With ωB97X-D3(BJ), we obtain for the gas-phase protolysis Ir(EtCp)(cod) + HI → Ir(cod)I + EtCpH (EtCpH: 1-ethylcyclopentadiene, cod: 1,5-cyclooctadiene) a new Ir–I bond length in the first product of 2.57 angstrom, a Mayer bond index for the Ir-I bond formed in the first product of 0.88, a Hirshfeld charge of Ir in the first product of 0.19 e, a length of the new hydrogen–carbon bond in the second reaction product of 1.11 angstrom and a Mayer's bond order for the new hydrogen-carbon bond in the second-listed product of 0.92.